1. amorphous SiO2 with 4.1 OH per nm², Si atom (in C8H11O2Si; bonded to 2 O and C, and to O of the surface) of the adsorbed product of the step O-H* + SiPh(OMe)3 → O-SiPh(OMe)2* + MeOH, coverage 0.69 per nm²: r²SCAN+rVV10 (remark: one small patch, and a learned potential made the glass; the surface is metastable, as it has a lower form; the product may have lower forms) shortest bond length Si-O 1.62 Å, longest bond length Si-O 1.65 Å, bond length Si-C 1.83 Å, bond length Si-O (to the surface) 1.65 Å, height above the adsorbate-free surface's top heavy atom 0.7 Å
2. a-InGaZnO4 cooled at a rate of 270 × 10¹² K/s, O atom (neighbours Zn at 1.93 Å (which has 4 O), In at 2.09 Å (4 O), In at 2.13 Å (5 O); 2.8 Å from the defect) at an O vacancy (charge +1; the missing O was bonded to 2 In and 1 Ga; nearest metals Ga at 2.0 Å, In at 2.3 Å, In at 2.6 Å, Zn at 2.8 Å and In at 3.1 Å): LAK on r²SCAN geometries (remark: a learned potential made the glass; this form is never the stable one in HSE06) net s spin on the atom (in its PAW sphere) 0.005 electrons, net p spin on the atom (in its PAW sphere) 0.042 electrons
3. Si2H6 adsorbed on the clean Ru(0001) surface, coverage 0.99 per nm², reacted: split into Si2H2 (on Ru) and 4 × H (on Ru), 4 Si-H bonds opened: r²SCAN+rVV10 nonlocal dispersion term of the adsorption energy -0.57 eV
4. polar o-phase (Pca21) HfO2 (001) film with 6 layers of metal ions and vacuum on both sides, polar axis along c, N substituted for O on the positive face and F for O on the negative face, 1 of each per 26 Å² cell: PBEsol on r²SCAN+rVV10 geometries (remark: not checked against measurements; rough, as the bare film leaves this phase) energy change from the bare film (per pair of charges put on the faces, taking up HF and NH3 and giving off H2O, negative if favorable) 2.379 eV
5. silicon, Zn–Cu complex (Zn_{Si}–Cu_{i}), charge 0, spin 1/2, about Cs symmetry, nucleus: Zn with 4 Si at 2.27 to 2.55 Å and 1 Cu at 2.32 Å, part of the defect, 2.55 Å from the atom with the most spin: DD-PBE0 on HSE06 geometries net spin on the atom (in its Voronoi cell) 0.084 electrons
6. dissociative electron attachment to gas-phase WCl(OH) yielding W(OH)⁻ + Cl: CCSD(T)//ωB97X-D3(BJ) (remark: not checked against measurements; a ground state's spin is unsure) thermochemical threshold energy at 0 K 3.85 eV
7. elementary step *MoO → *Mo + *O on Mo(321): harmonic transition-state theory on rev-vdW-DF2 (remark: this method missed its lab check on barriers) log10 of the forward rate constant in s⁻¹ (200 °C) 6.7, log10 of the forward rate constant in s⁻¹ (300 °C) 7.7, log10 of the forward rate constant in s⁻¹ (400 °C) 8.5, log10 of the backward rate constant in s⁻¹ (300 °C, per site at unit coverages) 9.1